Computed values

vdW-DF-cx gives Ir3La (R-3m) (at 16 GPa) a N(E) within ~0.4 eV of EF of 0.872 states/eV per atom.